We ran r2SCAN on triclinic AuLiS<sub>2</sub> (P1) (remark: doubtful: it includes the strain energy of another functional's geometry) and found that its energy relative to the C2/c order is 41.47 meV/atom.